Simulation summary

orthorhombic Co1 Ni1 Si2 in Pmn21, using the PtNiSi2 cell parameters by DFT-LDA → density of states within about 0.2 eV of the Fermi level 0.388 states/eV per atom
orthorhombic Ag3 Cu3 Sn2 in Pmm2 by r²SCAN → density of states within about 0.2 eV of the Fermi level 0.255 states/eV per atom
Cr3Si in Fm-3m by revPBE (remark: doubtful) → density of states within about 0.2 eV of the Fermi level 0.643 states/eV per atom, mean Fermi velocity 2.744 10⁵ m/s, spin polarisation near the Fermi level -34.43 %, largest spin moment on one atom 1.304 μB
monoclinic Al3 Co2 Cu1 Ru2 in P2/m, -1.5% isotropic strain within the (001) plane by GGA-PBE → density of states within about 0.2 eV of the Fermi level 0.934 states/eV per atom, energy relative to the unstrained cell 4.545 meV/atom, mean in-plane stress, positive in tension -3.853 GPa
TaWC2 in Pmm2 by GGA-PBEsol → density of states within about 0.2 eV of the Fermi level 0.617 states/eV per atom, mean Fermi velocity 3.710 10⁵ m/s
cubic Cr2 Mo1 in Fd-3m by GGA-PBEsol → density of states within about 0.2 eV of the Fermi level 1.557 states/eV per atom
kotulskite (PdTe) in P63/mmc by GGA-PBE → density of states within about 0.2 eV of the Fermi level 0.488 states/eV per atom, mean Fermi velocity 6.021 10⁵ m/s
Ti2Te3S, sheet, +1.5% biaxial strain in its plane by GGA-PBE → density of states within about 0.2 eV of the Fermi level 0.574 states/eV per atom
Ge1 Mn2 O2, ultrathin sheet by GGA-PBEsol → density of states within about 0.2 eV of the Fermi level 0.495 states/eV per atom, spin polarisation near the Fermi level 27.87 %, largest spin moment on one atom 2.731 μB
monoclinic B2 Co1 Fe2 Mn1 in Cm, +1.6% biaxial (001) strain at constant perpendicular cell length by r²SCAN → density of states within about 0.2 eV of the Fermi level 0.475 states/eV per atom, spin polarisation near the Fermi level -53.61 %, largest spin moment on one atom 2.873 μB
trigonal Bi1 Cu2 In2 in P3m1 by revPBE → density of states within about 0.2 eV of the Fermi level 0.394 states/eV per atom
orthorhombic Cu3 Ru1 in Pmmm by MS2 → density of states within about 0.2 eV of the Fermi level 0.695 states/eV per atom, mean Fermi velocity 4.139 10⁵ m/s
Nb2Ru4CuAl3 in Amm2, +1.6% biaxial strain in the (010) plane by GGA-PBEsol → density of states within about 0.2 eV of the Fermi level 0.506 states/eV per atom, energy relative to the unstrained cell 6.896 meV/atom, mean in-plane stress, positive in tension 4.816 GPa
orthorhombic Al1 Co2 Pt1 in Pmmm, +0.8% isotropic strain within the (100) plane by GGA-PBEsol → density of states within about 0.2 eV of the Fermi level 1.188 states/eV per atom, mean Fermi velocity 2.294 10⁵ m/s, spin polarisation near the Fermi level -64.03 %, largest spin moment on one atom 1.160 μB, energy relative to the unstrained cell 2.074 meV/atom, mean in-plane stress, positive in tension 3.410 GPa
rhombohedral ordered Ta0.5Nb0.5Ge in R-3m by WC → density of states within about 0.2 eV of the Fermi level 0.681 states/eV per atom, mean Fermi velocity 4.495 10⁵ m/s
rhombohedral Ag5 Al1 Y2 in R-3m by PW91 → density of states within about 0.2 eV of the Fermi level 0.579 states/eV per atom
tetragonal Cu2 N1 P1 Pb1 in P4/mmm by GGA-PBEsol → density of states within about 0.2 eV of the Fermi level 0.656 states/eV per atom
orthorhombic Ag3 Fe3 Ga2 in Pmmm by r²SCAN → density of states within about 0.2 eV of the Fermi level 0.668 states/eV per atom, spin polarisation near the Fermi level -53.43 %, largest spin moment on one atom 2.950 μB
orthorhombic Cu2 Mo2 Ni1 Ru3 in C222, using the Ru3Co2NiCu2 cell parameters by SCAN → density of states within about 0.2 eV of the Fermi level 0.785 states/eV per atom
hexagonal B1 Si1 W2 in P-6m2, using the W2CSi cell parameters by revPBE → density of states within about 0.2 eV of the Fermi level 0.700 states/eV per atom, mean Fermi velocity 3.486 10⁵ m/s
monoclinic ordered Ta0.2Nb0.8N in Cm, +3% isotropic strain within the (001) plane by GGA-PBEsol → density of states within about 0.2 eV of the Fermi level 0.088 states/eV per atom, energy relative to the unstrained cell 39.88 meV/atom, mean in-plane stress, positive in tension 19.33 GPa
orthorhombic Mo1 Si4 Ta1 Ti2 in Pmm2, -1.5% isotropic strain within the (001) plane by GGA-PBE → density of states within about 0.2 eV of the Fermi level 0.464 states/eV per atom
trigonal N4 Nb1 Ta2 V1 in P3m1, at 1.5 GPa by GGA-PBE → density of states within about 0.2 eV of the Fermi level 0.356 states/eV per atom
hexagonal I2 In1 P2 V1 in P-6m2, +1% isotropic strain within the (0001) plane by optB88-vdW → density of states within about 0.2 eV of the Fermi level 0.458 states/eV per atom